[r²SCAN, harmonic] antifluorite Li2O: r2SCAN first phonon gap ω_top/ω_bottom (no gap = 1) = 1, upper limit of the r2SCAN phonon spectrum = 745 1/cm, lowest zone-centre optical mode frequency calculated with r2SCAN (negative if imaginary) = 459 1/cm